With r2SCAN+rVV10, we obtain for Li3PaSn2Te6 in C2/m a hole effective mass at 6 degrees from the crystallographic a direction of 0.22 mₑ, a hole effective mass along the b axis of 0.66 mₑ and a hole effective mass at 6° from the c* axis of 1.2 mₑ.